Simulation summary

At the rev-vdW-DF2 level, Co(CH3CH(CH2)NC(CH3)NCH(CH3)CH3)(iPr-amd) adsorbed on Co/Si-terminated CoSi(100) (iPr-amd: N,N'-diisopropylacetamidinate) shows a shortest bond from adsorbate Co to surface Si of 2.18 Å, a shortest bond from adsorbate Co to surface Co of 2.48 Å, a shortest bond from adsorbate C to surface Si of 1.92 Å, a shortest bond from adsorbate N to surface Co of 1.95 Å, a shortest bond from adsorbate H to surface Co of 1.78 Å and a shortest bond from adsorbate N to surface Si of 1.90 Å. According to rev-vdW-DF2, Co(CO)(NO)* on Co/Si-terminated CoSi$_2$(110) has a shortest bond from adsorbate Co to surface Si of 2.30 Å, a shortest bond from adsorbate Co to surface Co of 2.68 Å, a shortest bond from adsorbate N to surface Si of 1.78 Å, a shortest bond from adsorbate O to surface Si of 1.70 Å, a Co-C bond length within the adsorbate of 1.75 Å and a C-O bond length within the adsorbate of 1.15 Å.